DFT results

We ran DFT-LDA on ZrGa2-type TiAl2 ([100], [001] shear strain component = +6.75%) (remark: without LO-TO splitting) and found that its highest zone-center phonon is 400 cm-1.